Simulation summary

With r2SCAN, we obtain for a Zn-on-Ga antisite in monoclinic GaInO4Zn in No. 10 (Ga and Zn ordered in rows, charge -1) (remark: such values missed their lab check, which had only other elements) an initial-state Zn 2p BE shift vs. pristine bulk (one atom, 0.0 Å from defect center) of -0.58 eV, an initial-state Ga 2p BE shift vs. pristine bulk (one atom, 3.1 Å from defect center) of -0.59 eV, an initial-state Zn 2p BE shift vs. the perfect crystal (avg. of 2 atoms, 3.2 Å from defect center) of -0.55 eV, an initial-state Ga 2p BE shift vs. the perfect crystal (avg. of 2 atoms, 3.3 Å from defect center) of -0.43 eV, an initial-state Zn 2p BE shift vs. the perfect crystal (avg. of 4 atoms, 3.3 Å from defect center) of -0.39 eV and an initial-state In 3d BE shift vs. pristine bulk (one atom, 3.6 Å from defect center) of -0.34 eV.

With transition-state theory on PBEsol, we obtain for Rh/Rh(111), single adatom at a B-type step with alternating Rh and Si edge atoms (remark: the same calculation in r2SCAN+rVV10 missed its lab check on barriers; the added element's arrangement is assumed; the prefactor is assumed, and may be tenfold off) a step-down rate per path via exchange with a step-edge atom at 25 °C of 2.8e+08 s⁻¹, a step-down rate per path via exchange with a step-edge atom at 100 °C of 1.7e+09 s⁻¹, a step-down rate per path via exchange with a step-edge atom at 250 °C of 1.3e+10 s⁻¹ and a step-down rate per path via exchange with a step-edge atom at 400 °C of 4.2e+10 s⁻¹.

Calculations on t-phase Hf0.5Zr0.5O2 (P42/nmc) with 6.25% Al (cation-site basis) and 1.56% compensating O vacancies (O-site basis) (clamped to the polar phase's (001) plane at +1% biaxial strain, in its own lowest orientation, one quasi-random Hf15Zr15Al2O63 cell) with r²SCAN+rVV10 (remark: the tetragonal cell is distorted, and is tetragonal only on average) yield a V per cation of 33.85 Å^3 and an in-plane film stress, averaged over the two in-plane directions (tensile > 0) of 2.1 GPa.

Calculations on the gas-phase reaction WF6 + Si(OOH)(OSiH3)3 → W(OOSi(OSiH3)3)F5 + HF (second reactant: a molecular model of a hydroperoxide; surface modeled: silica) with ωB97X-D3(BJ) yield an interatomic distance R(W-O) of the newly created bond in the first product of 1.86 Å, a W-O Mayer BO (bond formed, product 1) of 1.17, a W Hirshfeld charge (first product) of 0.95 e, an interatomic distance R(H-F) of the newly created bond in the second product of 0.93 Å and a H-F Mayer BO (bond formed, product 2) of 0.97.

Calculations on a Zn atom (neighbours O at 2.03, 2.03, 2.07, 2.19 and 2.23 Å; H at 1.78 Å; nearest metal In at 3.13 Å; 1.78 Å from the defect) at interstitial H (charge 0; as H on metal; nearest metals Zn at 1.8 Å, Ga at 2.7 Å, Zn at 2.9 Å, In at 2.9 Å and In at 3.2 Å) in amorphous phase of In-Ga-Zn-O with 1:1:2 cation stoichiometry with r2SCAN (remark: a learned potential made the glass; the structure isn't a minimum in HSE06; this form is never the stable one in HSE06) yield a s contribution to the local spin moment in the PAW sphere of 0.001 electrons, a p-orbital spin population in the atom's PAW sphere of 0.017 electrons and a n_d↑ − n_d↓ in the atom's PAW sphere of 0.058 electrons.

With HSE06 on r²SCAN geometries, we obtain for an O atom (bonded to 2 Ga and 1 Zn at 1.86 to 1.95 Å) in amorphous Ga-Zn mixed oxide with a molar Ga-to-Zn ratio of 5:1 (defect-free, quenched sample 1) (remark: such values missed their lab check; a learned potential made the glass) a ¹⁷O quadrupole coupling constant (C_Q) of 4.52 MHz.

Calculations on Sr replacing Si in zinc blende CSi with HSE06 (remark: a charge may not be stable) yield a lower end of the stable charge-state range of -2 e.

With scalar-relativistic MP2, we obtain for an isolated pair of neutral Al and Hf atoms (lowest electronic state found, spin-unrestricted) (remark: unlike r2SCAN's) a net unpaired electron count at an internuclear distance of 0.6 Å of 1 and a net unpaired electron count at an internuclear distance of 1.1 Å of 1.